Calculated properties

Formula; System; Functional; Bader charge of O (ground state) [e]; Bader charge of O (with the core hole, counting its charge) [e]
bare monoclinic HfO2(-111); "surface O atom (bonded to 2 Hf, and to C of the adsorbate; level with the adsorbate-free surface's top heavy atom) beside intact adsorbed Mo(CO)6, coverage 0.76 per nm²"; r2SCAN on r2SCAN+rVV10 geometries; -1.30; -0.78